DFT results

Within RPBE, a single Ag atom adsorbed at the B step edge (triangular microfacet) of Co(0001) is found to have a d(Co)_min at the bottom of the step of 2.71 Å, a qB at the foot of the step of -0.06 e and a Hirshfeld local magnetic moment magnitude at the bottom of the step of 0.01 Bohr magnetons.